Calculated properties

Ca3PbS4 (P4/mmm) | PBEsol | bulk elastic modulus: 61 GPa
As2Se3 (P-3m1), +0.8% biaxial strain in the (0001) plane | HSE06+D3 (remark: without LO-TO splitting) | highest optical phonon frequency at Γ: 266 cm-1
orthorhombic Fe3CoNi2 (Pmmm) | optPBE-vdW | formation energy from the elements: 0.0 eV atom⁻¹
Sb4AsPS4 (Cm) | MS0 (remark: doubtful: it includes the strain energy of another functional's geometry) | mixing energy relative to Sb2AsS2 and Sb2PS2 in the C2/m structure: 4.777 meV atom⁻¹
Lu2BiSbO8 (C2) | HSE06 | avg. distance from Bi to its 6 NNs: 2.115 angstrom | avg. distance from Sb to its 6 NNs: 2.031 angstrom
orthorhombic NbZrW (Imma), on the lattice of NbVW | vdW-DF2 | electronic density of states near the Fermi level (within about 0.2 eV): 0.837 states/eV per atom
Sc2SiO5 (Cmc21) | PBEsol | volumetric mass density: 3.613 g cm⁻³ | average nearest-neighbor distance ⟨d_NN⟩: 1.824 angstrom | a: 14.10 angstrom | cell length b: 4.987 angstrom | lattice parameter c: 5.178 angstrom | mean distance between the scandium site and the 6 closest atoms: 2.110 angstrom [measured: Sc2SiO5 (monoclinic C2/c): density = 3.52 g/cm³ (single crystal)]
trigonal SrMg2P2 (P-3m1), +2.4% uniaxial strain along [0001] | PBEsol | calculated lowest direct band-gap energy E_dir: 2.021 eV